{"compound": "initially bare Cu(111), then modified (added H: 13.7 per nm²)", "system": "recoil ejection of Cu from the surface, kick along the outward normal to the Cu atom, which has 9 Cu-Cu and 3 Cu-H bonds to the surface and lies 0.79 Å below the highest atom, 0.66 nm² cell at 0 K, one trajectory after a recoil of 5.653 eV", "method": "r²SCAN molecular dynamics", "greatest force pulling the Cu back [eV/Å]": 2.40, "rise of the Cu at the greatest force [Å]": 2.37, "angle of its flight from the normal (as the Cu comes clear) [degrees]": 1, "kinetic energy of its lateral motion (as the Cu comes clear) [eV]": 0.00, "kinetic energy of the slab (as the Cu comes clear) [eV]": 0.20, "largest displacement in the slab (as the Cu comes clear) [Å]": 0.24}